[transition-state theory on r2SCAN+rVV10] individual nickel atom adsorbed on the (100) surface of copper under an equibiaxial compressive strain of 3% (remark: not checked against measurements): jump rate per path along the easiest diffusion direction at 25 °C = 550 s⁻¹, jump rate per path along the easiest diffusion direction at 100 °C = 51000 s⁻¹, jump rate per path along the easiest diffusion direction at 250 °C = 8.9e+06 s⁻¹, jump rate per path along the easiest diffusion direction at 400 °C = 1.6e+08 s⁻¹
[transition-state theory on RPBE with r2SCAN+rVV10's prefactor] lone Al ad-atom on Nb(100) (remark: the same calculation in r2SCAN+rVV10 missed its lab check on barriers): jump rate per path along the easiest diffusion direction at 25 °C = 7.3e-07 s⁻¹, jump rate per path along the easiest diffusion direction at 100 °C = 0.0048 s⁻¹, jump rate per path along the easiest diffusion direction at 250 °C = 110 s⁻¹, jump rate per path along the easiest diffusion direction at 400 °C = 28000 s⁻¹
[transition-state theory on RPBE with r2SCAN+rVV10's prefactor] isolated Co atom adsorbed on Mo(110) covered by two pseudomorphic Ta overlayers (remark: not checked against measurements; functionals disagree on its spin; the added element's arrangement is assumed): jump rate per path along the easiest diffusion direction at 25 °C = 17000 s⁻¹, jump rate per path along the easiest diffusion direction at 100 °C = 730000 s⁻¹, jump rate per path along the easiest diffusion direction at 250 °C = 5.2e+07 s⁻¹, jump rate per path along the easiest diffusion direction at 400 °C = 5.6e+08 s⁻¹
[transition-state theory on RPBE] a single Cu adatom on Al(111) with Bi in a quarter of its top layer (remark: not checked against measurements; the search for paths was incomplete; a lower route may have been missed; a lower site may have been missed; the adatom is metastable, as it's lower once it enters or rearranges the surface; the adatom is partly embedded, or the surface buckles under it; the added element's arrangement is assumed; the prefactor is assumed, and may be tenfold off): jump rate per path along the easiest diffusion direction at 25 °C = 1.8e+07 s⁻¹, jump rate per path along the easiest diffusion direction at 100 °C = 3e+08 s⁻¹, jump rate per path along the easiest diffusion direction at 250 °C = 7.7e+09 s⁻¹, jump rate per path along the easiest diffusion direction at 400 °C = 5e+10 s⁻¹